CaSrZrSnO<sub>6</sub> (space group #123) was studied in GGA-PBE, where its average electron effective mass equals 0.33 mₑ. ScGe<sub>2</sub>SbTe<sub>5</sub> (space group #156) (-1% uniaxial strain parallel to [11-20]) was studied in PBE+D2 (remark: doubtful), where its average electron effective mass equals 0.17 mₑ. Within r²SCAN+rVV10, Ba<sub>2</sub>SrTi<sub>3</sub>O<sub>9</sub> (space group #6) (ε<sub>biax</sub> = +1.2% in the (001) plane) is found to have an average electron effective mass of 0.66 mₑ. HfSnS<sub>4</sub> (space group #164) (-1.6% uniaxial strain parallel to [11-20]) was studied in optB88-vdW (remark: doubtful), where its average electron effective mass equals 0.45 mₑ. Within GGA-PBEsol, a free-standing 2D crystal of ordered W<sub>0.5</sub>Mo<sub>0.5</sub>Se<sub>2</sub> (lattice fixed to that of WMoS<sub>4</sub>) is found to have an average electron effective mass of 0.61 mₑ. BaMoS4 (space group I41/a) (-1% uniaxial strain along [001]) was studied in TPSS, where its average electron effective mass equals 1.22 mₑ. Within revPBE, GaAlInB<sub>5</sub>N<sub>8</sub> (space group #6) (ε<sub>biax</sub> = -0.75% in the (001) plane) is found to have an average electron effective mass of 0.81 mₑ. Within RPBE, ordered LiInSi<sub>0.5</sub>Ge<sub>1.5</sub>O<sub>6</sub> (space group #1) is found to have an average electron effective mass of 0.38 mₑ. Within RPBE, ordered Sn<sub>1.5</sub>GeSi<sub>0.5</sub>N<sub>4</sub> (space group #6) (+0.75% uniaxial strain parallel to [100]) is found to have an average electron effective mass of 0.20 mₑ. cubic perovskite caesium cadmium fluoride (space group #221) (+3.6% uniaxial deformation along [001], cell otherwise fixed) was studied in r²SCAN, where its average electron effective mass equals 0.43 mₑ. A free-standing 2D crystal of germanium monophosphide was studied in r²SCAN, where its average electron effective mass equals 0.26 mₑ. MgGeSn2N4 (space group C2) was studied in PBE+D3, where its average electron effective mass equals 0.49 mₑ. ordered Ga<sub>0.75</sub>Al<sub>0.25</sub>N (space group #6) (external pressure of 16 GPa) was studied in DFT-LDA, where its average electron effective mass equals 0.26 mₑ. Within PBE+D3(BJ), W3MoSe8 (space group Imm2) (-1.5% biaxial strain in the (010) plane) (remark: doubtful) is found to have an average electron effective mass of 0.43 mₑ. Within PBEsol+D3, arsenous iodide (space group #148) (external pressure of 1.5 GPa) is found to have an average electron effective mass of 0.41 mₑ. C40 chromium disilicide (-2.4% uniaxial strain parallel to [0001]) was studied in r²SCAN, where its average electron effective mass equals 0.91 mₑ. When unstrained CrSi2 (C40, P6222) is measured, the electron mass is 7 m_e (density-of-states, approximate). Within rev-vdW-DF2, WMoSe2Te2 (space group P3m1) (-0.75% uniaxial strain along [11-20]) (remark: doubtful) is found to have an average electron effective mass of 0.54 mₑ. CsCl-type thallous iodide (space group #221) was studied in DFT-LDA, where its average electron effective mass equals 0.25 mₑ. β-quartz silicon(IV) oxide (ε<sub>biax</sub> = +0.8% in the (10-10) plane) was studied in GLLB-SC, where its average electron effective mass equals 0.56 mₑ. Measurements on SiO2 (amorphous) find an electron mass of 0.5 m_e (film, tunnelling effective mass, thermally grown thin oxide, Fowler-Nordheim tunnelling). PbZnSSe (space group #156) (lattice fixed to that of PbCdSSe) was studied in DFT-LDA, where its average electron effective mass equals 0.38 mₑ. Within GGA-PBE, GaAl<sub>2</sub>N<sub>3</sub> (space group #8) (ε<sub>biax</sub> = -1% in the (001) plane) is found to have an average electron effective mass of 0.26 mₑ. Within GGA-PBEsol, HfSn<sub>3</sub>O<sub>8</sub> (space group #12) (ε<sub>biax</sub> = +0.8% in the (001) plane) is found to have an average electron effective mass of 0.27 mₑ. ordered SrZr<sub>0.5</sub>Ti<sub>0.5</sub>O<sub>3</sub> (space group #87) (+3% biaxial strain parallel to (110), zero out-of-plane strain) was studied in GGA-PBEsol (remark: doubtful: the result may have an error that comes from the set-up or the analysis), where its average electron effective mass equals 0.79 mₑ. Within GGA-PBEsol, ordered Ge<sub>0.5</sub>Si<sub>0.5</sub>O<sub>2</sub> (space group #14) is found to have an average electron effective mass of 0.36 mₑ. GeZr2O6 (space group C222) (on the lattice of GeTi2O6) was studied in DFT-LDA, where its average electron effective mass equals 0.62 mₑ. β-tetraphosphorus pentasulfide ([100]–[010] shear strain: +3.6%) was studied in LAK (remark: doubtful), where its average electron effective mass equals 0.85 mₑ. A sheet of SnGe5O3Se3 was studied in GGA-PBEsol, where its average electron effective mass equals 1.52 mₑ. ordered In<sub>0.5</sub>Ga<sub>0.5</sub>AlO<sub>3</sub> (space group #146) was studied in GGA-PBE, where its average electron effective mass equals 0.28 mₑ. A free-standing 2D crystal of ordered PbS<sub>0.5</sub>Se<sub>0.5</sub> (biaxially strained in plane by +1%) was studied in vdW-DF-cx, where its average electron effective mass equals 0.15 mₑ. ordered SrHf<sub>0.5</sub>Ti<sub>0.5</sub>O<sub>3</sub> (space group #38) (+1.2% uniaxial strain parallel to [100]) was studied in GGA-PBEsol, where its average electron effective mass equals 2.17 mₑ. InGaO<sub>3</sub> (space group #148) (ε<sub>biax</sub> = +1.6% in the (0001) plane) was studied in PBE+D3(BJ), where its average electron effective mass equals 0.17 mₑ. ZrSnO4 (space group C2) was studied in GGA-PBEsol, where its average electron effective mass equals 0.79 mₑ.